Computed values

GeSi4 [R3m] (+1.12% shear, axes [11-20] and [1-100]) was studied in GGA-PBEsol, where its hole mass (harmonic mean over directions) equals 0.195 m_e, its energy relative to the unstrained cell equals 0.512 meV/atom and its shear stress equals 0.712 GPa.

Ge3Si3N8 [Pm] was studied in GGA-PBEsol, where its hole mass (harmonic mean over directions) equals 1.290 m_e.

Sn2Ge2Se3Te [Pm] (uniaxial strain ∥ [010]: +0.8%) was studied in rev-vdW-DF2, where its hole mass (harmonic mean over directions) equals 0.233 m_e, its energy relative to the unstrained cell equals 0.188 meV/atom and its uniaxial stress, positive in tension equals 0.377 GPa.

Within GGA-PBEsol, phenacite-type trigermanium tetranitride (uniaxial strain ∥ [1-100]: +3.6%) (remark: doubtful) is found to have a hole mass (harmonic mean over directions) of 4.591 m_e and an energy relative to the unstrained cell of 10.35 meV/atom.

TiO2 [P3121] (-0.5% uniaxial strain along [11-20]) was studied in r²SCAN (remark: doubtful), where its hole mass (harmonic mean over directions) equals 1.711 m_e. As measured, unstrained TiO2 (anatase, I41/amd) has a hole mass of 0.8 m_e (298 K).

lead metastannate (PbSnO3) [P4mm] (keeping the PbTiO3 lattice) was studied in GLLB-SC, where its hole mass (harmonic mean over directions) equals 0.784 m_e.

InGa2AlO6 [Cm] (+0.8% (001) biaxial strain) was studied in GGA-PBE (remark: doubtful), where its hole mass (harmonic mean over directions) equals 1.845 m_e.

Al4PAs2Sb [Amm2] was studied in GGA-PBEsol, where its hole mass (harmonic mean over directions) equals 0.223 m_e.

Within GGA-PBEsol, GeSi13 [Cm] (-1.5% biaxial strain in the (001) plane) (remark: doubtful: the gap is so narrow that the bands may be inverted) is found to have a hole mass (harmonic mean over directions) of 0.212 m_e.

PbAl2ZrO6 [R32] was studied in GGA-PBE, where its hole mass (harmonic mean over directions) equals 1.361 m_e.

wurtzite CuCl [P63mc] was studied in DFT-LDA, where its hole mass (harmonic mean over directions) equals 0.685 m_e. Experiment gives CuCl (F-43m) a hole mass of 2 m_e (from emission band temperature shift, exciton-electron collision emission).

Zn2InAl3O8 [R-3m] (+1.2% shear, axes [1-100] and [0001]) was studied in PBE+D3(BJ) (remark: doubtful), where its hole mass (harmonic mean over directions) equals 1.749 m_e.

Within optB86b-vdW, GeSi7 [Amm2] (+1% (100) biaxial strain) is found to have a hole mass (harmonic mean over directions) of 0.196 m_e.

Within GGA-PBEsol, Pb2SbNbO6 [Amm2] (+2.4% biaxial strain in the (001) plane, other dimensions held) is found to have a hole mass (harmonic mean over directions) of 1.053 m_e, an energy relative to the unstrained cell of 11.25 meV/atom and a mean in-plane stress, positive in tension of 4.921 GPa.

AgTlTe [Pnma] (+1.6% biaxial strain in the (001) plane) was studied in GGA-PBE (remark: doubtful), where its hole mass (harmonic mean over directions) equals 0.661 m_e.

Within r²SCAN, BaCaHf2O6 [P4/mmm] (remark: doubtful) is found to have a hole mass (harmonic mean over directions) of 1.257 m_e.

SbTaC2 [R3m] was studied in r2SCAN+rVV10, where its hole mass (harmonic mean over directions) equals 0.616 m_e.

Within GGA-PBE, ScLuAl2O6 [I-42m] is found to have a hole mass (harmonic mean over directions) of 1.142 m_e.

Within GGA-PBEsol, a 2D form of SnSSe (uniaxial strain εxx = -1.2%, x ∥ shortest lattice vector) is found to have a hole mass (harmonic mean over directions) of 0.333 m_e, an energy relative to the unstrained cell of 1.250 meV/atom and a uniaxial stress, positive in tension of -0.817 N/m.

BaFe2TiO6 [R3] was studied in GGA-PBEsol, where its hole mass (harmonic mean over directions) equals 1.647 m_e and its largest spin moment on one atom equals 3.614 μB.

AlSb [F-43m] (-1.5% biaxial strain in the (110) plane) was studied in GGA-PBE, where its hole mass (harmonic mean over directions) equals 0.173 m_e, its energy relative to the unstrained cell equals 4.372 meV/atom and its mean in-plane stress, positive in tension equals -1.597 GPa. In the lab, unstrained AlSb (F-43m) shows a hole mass of 0.4 m_e.

LuScSi2O7 [C2/c] (C2 order with 33% unlike pairs) was studied in GGA-PBEsol, where its hole mass (harmonic mean over directions) equals 2.912 m_e.

Within GGA-PBEsol, titanium orthosilicate (TiSiO4) [Cmmm] is found to have a hole mass (harmonic mean over directions) of 1.768 m_e, a shear modulus (Hill average) of 149.7 GPa, a Young's modulus (Hill average) of 375.9 GPa, a Poisson's ratio (Hill average) of 0.256 and a longitudinal speed of sound in a polycrystal of 10.36 km/s.

Sc2O2Se [I4/mmm] was studied in mBJ, where its hole mass (harmonic mean over directions) equals 0.555 m_e.